Computed values

Compound; Space group; Functional; Result
MoV₂Ti; P4/mmm; DFT-r2SCAN; "shortest V–Mo bond length 2.63 angstrom; shortest Ti–V bond length 2.75 angstrom"
VIBr₃; Pmn2₁; r2SCAN+U+rVV10; "effective electron mass in the b direction 4.0 m₀; electron effective mass along [100] 4.2 m₀; c-axis electron effective mass 6.7 m₀"
MgCdAsO₄F; C2/c; DFT-HSE06; "calculated smallest direct gap 4.44 eV; calculated band gap including spin-orbit coupling 4.44 eV"
SnCe₂S₅; Pbam; DFT-r2SCAN; Fermi-level density of states 0.19 per eV per atom